Computed values

N-site-doped GaN (P63mc, [Bi]/([Bi]+[N]) = 2.78%, N_Bi = 1.2×10²¹ cm⁻³), periodic array of neutral dopants, at the undoped r2SCAN lattice, no spin-orbit coupling by TASK on r²SCAN geometries (remark: not checked against measurements) -> calculated mean position of the lowest impurity band within the gap above E_VBM 0.99 eV, calculated E_min(IB) − E_VBM for the lowest in-gap impurity band 0.71 eV, calculated top of the lowest impurity-derived gap band above Ev 1.64 eV, occupation of the lowest dopant-induced band in the gap 100 %, Bi weight of the lowest impurity band in the band gap 35 %, share of the lowest impurity band in the gap residing on Bi's neighboring atoms 19 %
MgZnO2 (Pmc21) with Ge on 6.25% of the Zn sites (1.3×10²¹ cm⁻³), ordered alloy, periodic array of neutral dopants, at the undoped r2SCAN lattice, site symmetry m, no spin-orbit coupling by DFT (r2SCAN) (remark: not checked against measurements; another form is close in energy, and other methods may prefer it) -> calculated mean position of the lowest impurity band within the gap above E_VBM 0.17 eV, calculated E_min(IB) − E_VBM for the lowest in-gap impurity band 0.07 eV, calculated top of the lowest impurity-derived gap band above Ev 0.23 eV, occupation of the lowest dopant-induced band in the gap 100 %, Ge weight of the lowest impurity band in the band gap 7 %, share of the lowest impurity band in the gap residing on Ge's neighboring atoms 20 %
3C-SiC (F-43m) containing 1.5×10²¹ cm⁻³ of substitutional Ti_C (3.12% of the C sublattice), periodic array of neutral dopants, at the undoped r2SCAN lattice, site symmetry 3m, no spin-orbit coupling by LAK on r²SCAN geometries (remark: not checked against measurements) -> calculated mean position of the lowest impurity band within the gap above E_VBM 1.27 eV, calculated E_min(IB) − E_VBM for the lowest in-gap impurity band 1.09 eV, calculated top of the lowest impurity-derived gap band above Ev 1.41 eV, occupation of the lowest dopant-induced band in the gap 100 %, Ti weight of the lowest impurity band in the band gap 45 %, share of the lowest impurity band in the gap residing on Ti's neighboring atoms 22 %
Zn2SnO4 (P4122) with Hf replacing 12.5% of the Zn atoms, i.e. 3.1×10²¹ Hf atoms per cm³, periodic array of neutral dopants, site beside 6 O, at the undoped r2SCAN lattice, site symmetry 1, no spin-orbit coupling by LAK on r²SCAN geometries (remark: not checked against measurements; another form is close in energy, and other methods may prefer it) -> calculated mean position of the lowest impurity band within the gap above E_VBM 0.16 eV, calculated E_min(IB) − E_VBM for the lowest in-gap impurity band 0.03 eV, calculated top of the lowest impurity-derived gap band above Ev 0.27 eV, occupation of the lowest dopant-induced band in the gap 100 %, Hf weight of the lowest impurity band in the band gap 1 %, share of the lowest impurity band in the gap residing on Hf's neighboring atoms 9 %